Computed values

We ran DFT-HSE06 on ordered CaSe0.8Te0.2(001) in I4/m, no. 87 (9.0 Å thick film) and found that its computed lowest direct band-gap energy E_dir is 3.056 eV.
When a slab model of the (11-20) surface of Rb4BeP2 (thickness: approx. 9 Å, indexing: ordered cell, substitution: Sn for outermost Be) is calculated with DFT-HSE06, the computed lowest direct band-gap energy E_dir is 0.609 eV.
We ran DFT-HSE06 on the (010) surface of MgHg2Te3 in Cc (13.7 Å film) and found that its computed lowest direct band-gap energy E_dir is 1.514 eV.
When RbNaZnS2(100) in C2/c, no. 15 (10.1 Å thick film) is calculated with DFT-HSE06, the computed lowest direct band-gap energy E_dir is 2.548 eV.
We ran DFT-HSE06 on MgZn2S2Te(100) in Imm2, no. 44 (10.0 Å thick film) and found that its computed lowest direct band-gap energy E_dir is 2.543 eV.
When AgHgSI(010) in P2_12_12_1, no. 19 (11.3 Å thick film) is calculated with DFT (LDA), the computed lowest direct band-gap energy E_dir is 1.607 eV.
When a slab model of the (100) surface of Rb2AuCuTe2 (thickness: approx. 8 Å, indexing: ordered cell, substitution: K for outermost Rb) is calculated with PBEsol+SOC, the computed lowest direct band-gap energy E_dir is 1.111 eV.
We ran HSE06+D3 on a 2D form of As2SSe2 in R-3m, no. 166 (3 ML) and found that its computed lowest direct band-gap energy E_dir is 1.087 eV.
When the (100) surface of K2CdSnS4 in C2 (17.7 Å film) is calculated with DFT-HSE06, the computed lowest direct band-gap energy E_dir is 2.896 eV.
We ran SOGGA on ScNbCo2Sb2(110) in Pmn2_1, no. 31 (11.3 Å thick film) (remark: doubtful: the gap is so narrow that the bands may be crossed or inverted) and found that its computed lowest direct band-gap energy E_dir is 0.120 eV.
We ran DFT-r2SCAN on InGa3Al2N6 in C2 and found that its computed lowest direct band-gap energy E_dir is 2.289 eV.
We ran DFT-HSE06 on CaLa2ZrO6(10-10) in R-3, no. 148 (5.2 Å thick film) and found that its computed lowest direct band-gap energy E_dir is 4.058 eV.